{"compound": "CaSn2BrCl5", "space_group": "Amm2, #38", "method": "r²SCAN+rVV10", "net spin moment [μ_B/atom]": 0.00}
{"compound": "Sr2CO4", "space_group": "P-3m1, #164", "method": "DFT-r2SCAN", "computed band gap E_g [eV]": 4.83}
{"compound": "Cu3CrF12", "space_group": "C2/c, #15", "method": "r²SCAN+U", "largest local moment [Bohr magnetons]": 2.10, "saturation magnetisation μ_0M_s [T]": 0.00, "energy by which FM order is favored over the best competing order [meV per magnetic atom]": -159}
{"compound": "Ba2Pd2Sn", "space_group": "Fdd2, #43", "method": "DFT-r2SCAN", "ρ [g/cm³]": 7.06, "decomposition energy ΔE_d (compound minus competing phases) [meV/atom]": -26, "E_coh [eV atom⁻¹]": 3.87, "DOS at E_F [per eV per atom]": 0.07}
{"compound": "Ba2MgSb2", "space_group": "Ibam", "method": "r²SCAN+rVV10", "cell volume per atom [Å^3/atom]": 37.4}
{"compound": "CsBaAlF6", "space_group": "P3m1, #156", "method": "DFT-HSE06", "net spin moment [μ_B/atom]": 0.00}
{"compound": "SrLa3InAl7", "space_group": "R3m, #160", "method": "DFT-r2SCAN", "ρ [g/cm³]": 4.82, "decomposition energy ΔE_d (compound minus competing phases) [meV/atom]": 40, "E_coh [eV atom⁻¹]": 3.91, "DOS at E_F [per eV per atom]": 0.66}
{"compound": "YB3O6 (yttrium metaborate)", "space_group": "P21, #4", "method": "DFT-HSE06", "computed minimum direct energy gap [eV]": 7.00}